- Al<sub>5</sub>Rh<sub>6</sub>Mn [Cmmm, #65], (010) surface plane, thickness t = 12.6 Å: HSE12s (remark: doubtful: it includes the strain energy of another functional's geometry) surface energy σ 2.31 J m⁻²
- Ir5Co4 [I4/mmm], (100) surface, 7.8 Å film: SOGGA (remark: not the ground state; doubtful: it includes the strain energy of another functional's geometry) surface energy σ 3.30 J m⁻²
- Mn<sub>2</sub>CrSi [Fm-3m, #225], (110) surface plane, thickness t = 3.9 Å: LDA (remark: doubtful: it includes the strain energy of another functional's geometry) surface energy σ 3.11 J m⁻²
- HfBe<sub>2</sub> [P6/mmm, #191], (11-20) surface plane, thickness t = 3.8 Å: r²SCAN+rVV10 (remark: doubtful: it includes the strain energy of another functional's geometry) surface energy σ 2.72 J m⁻²